Hf6Fe5Ni (Immm)
functional: GGA-PBEsol
lowest optical phonon at the zone centre (negative if imaginary): 80.42 cm⁻¹

MoCo₈ (No. 139)
functional: r2SCAN meta-GGA
remark: doubtful
lowest optical phonon at the zone centre (negative if imaginary): 154.3 cm⁻¹

Pd₃Se₂ (No. 155)
functional: PET-OMat-S (machine-learned potential)
lowest optical phonon at the zone centre (negative if imaginary): 99.79 cm⁻¹

Mo₃CoNi₂Si₃ (No. 44)
functional: GGA-PBEsol
lowest optical phonon at the zone centre (negative if imaginary): 72.33 cm⁻¹

CoAg3Al3 (R3m)
functional: MACE-MPA-0 (machine-learned potential)
lowest optical phonon at the zone centre (negative if imaginary): 37.15 cm⁻¹

AuNi3Sn3 (Cm)
functional: GGA-PBEsol
lowest optical phonon at the zone centre (negative if imaginary): 66.49 cm⁻¹

Mg₂Pt₄Pd₂B (No. 139)
functional: PET-OMAD-S (machine-learned potential)
lowest optical phonon at the zone centre (negative if imaginary): 63.22 cm⁻¹

Mo₂Ru₃Ni (No. 187)
functional: MACE-MPA-0 (machine-learned potential)
lowest optical phonon at the zone centre (negative if imaginary): 63.72 cm⁻¹

LiBeAs (No. 186)
functional: GGA-PBEsol
lowest optical phonon at the zone centre (negative if imaginary): 138.5 cm⁻¹

Ni₂HfGe₂ (No. 139)
functional: SevenNet-0 (machine-learned potential)
lowest optical phonon at the zone centre (negative if imaginary): 73.02 cm⁻¹

NbWMo₄ (No. 35)
functional: MACE-MPA-0 (machine-learned potential)
lowest optical phonon at the zone centre (negative if imaginary): 64.64 cm⁻¹

Ta₅Fe (No. 123)
functional: EAM (force field)
lowest optical phonon at the zone centre (negative if imaginary): 66.30 cm⁻¹

Ca₄In₃ (No. 148)
functional: GGA-PBEsol
lowest optical phonon at the zone centre (negative if imaginary): 41.93 cm⁻¹

Pb₄Cd₂S₃Se₃ (No. 12)
functional: GGA-PBEsol
lowest optical phonon at the zone centre (negative if imaginary): -34.51 cm⁻¹

Sb₅Se₈ (No. 216)
functional: MACE-MPA-0 (machine-learned potential)
lowest optical phonon at the zone centre (negative if imaginary): 37.95 cm⁻¹

HfNb₂MoC₄ (No. 12)
functional: PET-MAD-S 1.6 (machine-learned potential)
lowest optical phonon at the zone centre (negative if imaginary): 75.78 cm⁻¹